DFT results

When monoclinic Na3PdCr2Se6 (sodium palladium chromium selenide) (#12) is calculated with r2SCAN meta-GGA, the site moments (Pd) is -0.37 μB and the site moments (Cr) is 2.91 μB. When hexagonal Sc-Mg-In compound ScMgIn (#194) is calculated with r2SCAN meta-GGA, the site moments (Sc) is 0.07 μB. We ran r²SCAN+U on monoclinic CeVF6 (cerium vanadium fluoride) (#12) and found that its site moments (Ce) is 0.94 μB and its site moments (V) is 1.54 μB. When monoclinic Ni-Rh-Zn compound Ni6RhZn2 (#12) is calculated with r2SCAN meta-GGA, the site moments (Rh) is 0.43 μB. When Gd5Ru2 (C2/c) is calculated with r2SCAN meta-GGA, the site moments (Ru) is -0.41 μB. We ran r²SCAN+U on hexagonal Zn2Cr3O8 (zinc chromium oxide) (#186) and found that its site moments (Cr) is 1.81 μB. We ran r2SCAN meta-GGA on Fe5Ge (P-3m1) and found that its site moments (Ge) is -0.07 μB. When tetragonal V-Mn-Rh compound V5Mn4Rh (#123) is calculated with r2SCAN meta-GGA, the site moments (Rh) is -0.07 μB.